First-principles data

Within LDA, alpha-GeTe [R3m] (+1% biaxial strain in the (0001) plane) is found to have an E_strained − E_unstrained of 1.603 meV per atom and a direction-averaged in-plane stress σ_ip (positive for tension) of 1.018 GPa.